[DFT-r2SCAN] Ca2IrMg3 (space group P63/mmc), La dopant on a Ca site (LaCa), 1/12 substitution: substitution energy E_sub = -0.2 eV
[DFT-r2SCAN] Al5Co3Ni2, thin (101)-oriented layer, approximately 11 Å thick, {510} in cubic notation, with indium replacing the outermost aluminum: DOS near E_F (about ±0.2 eV) = 0.412 states/eV per atom, electron spin polarization in an energy window around E_F = 2.85 %, maximum site-projected spin moment = 1.765 μB
[DFT-HSE06] AlLaNbO8Ta (space group P2): calculated band gap = 5.1 eV
[DFT-r2SCAN] CuSc6Te2 (space group P-62m), I dopant on a Te site (ITe), 1/6 substitution: DOS near E_F (about ±0.4 eV) = 0.972 states/eV per atom
[DFT-PBEsol] HfRuSi2Zr (space group C2/m): DOS near E_F (about ±0.4 eV) = 0.503 states/eV per atom
[PBE0@PBE] Sr2HfSnO6 (space group I4/m), (100) surface, 8.5 Å film: calculated band gap = 5.0 eV
[DFT-PBEsol] RbVBr3 (space group P63/mmc), (10-10) surface, 12.7 Å film: E_vac − E_VBM = 2.6 eV
[DFT-r2SCAN] La2P2SSe (space group Pnma): mean nearest-neighbour (NN) distance of selenium for a coordination number of 5 = 2.982 Å
[r2SCAN0] GeH2S (space group Cm), neutral S-on-Ge antisite (SGe), calculated in a cell of 36 atoms: calculated occupied-unoccupied gap = 2.271 eV, total spin moment m_s of the cell = 2 μB, maximum site-projected spin moment = 0.531 μB
[DFT-HSE06] Bi2La3Se, thin (10-10)-oriented layer, ca. 12 Å thick, in the ordered crystal's own setting, outermost Bi sites occupied by As: workfunction = 2.9 eV
[DFT-PBEsol] Ca3Zn2As4 (space group C2/m), (010) surface, 8.2 Å film: DOS near E_F (about ±0.2 eV) = 0.223 states/eV per atom
[DFT-PBEsol] CoNi2, thin (001)-oriented layer, ≈10-Å-thick layer (remark: doubtful): electron spin polarization in an energy window around E_F = -73.60 %
[DFT-PBEsol] Ag2BaInSn (space group Imm2): formation energy = -0.4 eV atom⁻¹
[DFT-r2SCAN] AgAu4 (space group I4/mmm), neutral Ag interstitial (Ag_i), Ag-rich limit, 25-atom supercell: defect formation energy = 3.3 eV
[HSE06+D3] ZnB2C8N8 (space group P-3m1): atomic volume = 15 Å³/atom
[SG4] CHf2N2V (space group P3m1): DOS near E_F (about ±0.2 eV) = 0.382 states/eV per atom
[DFT-PBEsol] L12 Fe3Ge: DOS near E_F (about ±0.4 eV) = 0.933 states/eV per atom, electron spin polarization in an energy window around E_F = -51.93 %, VRH shear modulus G = 74.28 GPa, modulus of elasticity (Hill average) = 199.4 GPa, single-crystal elastic constant C11 = 260.1 GPa, single-crystal elastic constant C12 = 186.4 GPa
[DFT-HSE06] K8Na3Tl13 (space group R-3m), neutral Na-on-Tl antisite (NaTl) (next to 4 K, 2 Na and 6 Tl), relative to the pure elements, supercell of 24 atoms (remark: doubtful: it includes the strain energy of another functional's geometry): defect formation energy = 0.6 eV
[vdW-DF-C09] K2GeSe3 (space group P-1), Cl substituting for Se (site 1 of 3), 1 in 18: total spin moment m_s of the cell = 1 μB, maximum site-projected spin moment = 0.303 μB
[DFT-PBEsol] Ba3Ga4Ru4 (space group I-43m): isotropic Poisson ratio (VRH) = 0.330
[DFT-r2SCAN] Mg3O4V (space group P2/c), neutral Li interstitial (Li_i), calculated in a cell of 32 atoms: largest displacement magnitude among host-lattice atoms = 0.250 Å
[PET-OMAD-S (machine-learned potential)] Sc5Al3 (space group P4/mmm): formation energy = -0.3 eV atom⁻¹
[DFT-HSE06] BaCuSi (space group P-6m2), Pd substituting for Cu, 1 in 12: DOS near E_F (about ±0.4 eV) = 0.586 states/eV per atom
[r2SCAN+SOC] Au2CuSn3 (space group Cmcm), Pt dopant on an Au site (PtAu), 25% Pt doping: DOS near E_F (about ±0.4 eV) = 0.362 states/eV per atom
[optB88-vdW] A15 Nb3Si (space group Pm-3n): DOS near E_F (about ±0.4 eV) = 1.105 states/eV per atom
[r2SCAN+rVV10] ilmenite-type MgGeO3 (space group R-3), Mo substituting for Mg, 1 in 8 (remark: doubtful: differences from other cells or methods may come from unequal k-meshes, smearings or other settings): maximum site-projected spin moment = 1.443 μB
[DFT-r2SCAN] MnO6Pd2 (space group P-31m), free-standing 2D crystal, thickness of 2 layers: E_vac − E_VBM = 8.0 eV
[DFT-PBEsol] CrS3Th (100) surface (space group Pnma), 3.5 Å thick film (remark: not the ground state): total magnetic moment per atom = 0.8 Bohr magnetons per atom
[PET-OMat-S (machine-learned potential)] AlCo2Si (space group P4/mmm) (remark: without LO-TO splitting): top zone-centre optical mode = 381 cm^-1
[r2SCAN+D3(BJ)-ATM] Al3As3Ga5P5 (space group Pm): calculated widest DOS gap near the Fermi level E_F = 0.772 eV, calculated occupied-unoccupied gap = 0.772 eV
[DFT-PBEsol] Pb3Se2Te (space group P2/m), (110) surface, 7.6 Å film: specific surface energy = 0.4 J/m²
[DFT-HSE06] InGaAl3N5 (space group Cm), neutral Al vacancy (site 3 of 3), 30-atom cell: calculated widest DOS gap near the Fermi level E_F = 1.206 eV, calculated occupied-unoccupied gap = 0.714 eV, total spin moment m_s of the cell = 3 μB, maximum site-projected spin moment = 0.577 μB